- Nb-W-Mo compound Nb3WMo2 (Imma, #74), (001) slab, 13.6 Å film: r2SCAN average nearest-neighbor distance ⟨dNN⟩ 2.744 Å, slab thickness between the outermost nuclei 11.28 Å, minimum interatomic distance 2.721 Å
- Y-In compound YIn6 (P4/nbm, #125), (100) slab, 9.8 Å film: PBEsol surface formation energy 0.8 J/m²
- Mn-Fe-Ni compound MnFe2Ni (P3m1, #156), (11-20) slab, 7.3 Å film: r2SCAN+rVV10 surface formation energy 2.1 J/m²
- Mg4RuRhIrAu (P2/m): mBEEF DOS near EF (about ±0.4 eV) 0.665 states/eV per atom
- La2OS2 (Ibam, #72), neutral O vacancy (V_{O}), 30-atom cell, from the pure elements: SCAN+rVV10 (remark: doubtful: it includes the strain energy of another functional's geometry) defect formation enthalpy ΔHf 5.8 eV
- C15 TiCo2, Pb-on-Co substitution (Pb_{Co}), 1 in 16: r2SCAN+rVV10 spin polarisation in the vicinity of the Fermi level -31.06 %, total magnetization of the cell 13.97 μB, largest local magnetic moment (spin contribution) 1.530 μB
- delafossite silver indium oxide (R-3m, #166), Cr-on-Ag substitution (Cr_{Ag}), 7.69% Cr: HSE06 (remark: doubtful) calculated maximum bandgap in the neighbourhood of the Fermi energy 0.676 eV; vs expt.: undoped AgInO2 (R-3m): band gap = 2.0 eV
- lithium manganese chloride (LiMnCl3) (R-3, #148): LDA Poisson's ratio from the Hill-averaged bulk and shear moduli 0.313, vL (polycrystal) 4.664 km/s, polycrystalline transverse sound velocity 2.434 km/s, θD from the mean sound velocity 305.8 K